Calculated properties

PBEsol on HSE06 geometries run on 4H-SiC in P63mc, Sc on Si's site next to interstitial O, 4H polytype, charge 0, spin 1/2, on the quasi-cubic site of Si, about Cs symmetry, nucleus: C with 4 Si at 1.88 to 1.89 Å, 2.87 Å from the atom with the most spin, mean of 2 alike finished: isotropic ¹³C hyperfine coupling a = 17.6 MHz, axial ¹³C hyperfine coupling b (A∥ = a + 2b) = 4.97 MHz, net spin on the atom (in its Voronoi cell) = 0.047 electrons
DD-PBE0 on HSE06 geometries run on diamond (C), substitutional Y dopant (Y_C), charge +2, spin 3/2, about C3v symmetry, nucleus: C with 4 C at 1.52 to 1.55 Å, 2.21 Å from the atom with the most spin, mean of 3 alike (remark: the ground state is unsure) finished: isotropic ¹³C hyperfine coupling a = 8.52 MHz, axial ¹³C hyperfine coupling b (A∥ = a + 2b) = 1.62 MHz, net spin on the atom (in its Voronoi cell) = 0.035 electrons